Simulation summary

Calculations on O adsorbed on monolayer Tc on Pt(111) under +4% strain with PET-MAD (a learned potential) yield a O adsorption energy at 1/4 ML of -5.20 eV, a O adsorption energy from 1/4 to 1/2 ML of -4.53 eV, a O adsorption energy from 1/2 to 1 ML of -3.39 eV and a upright O vibration at 1/4 ML of 402 cm⁻¹.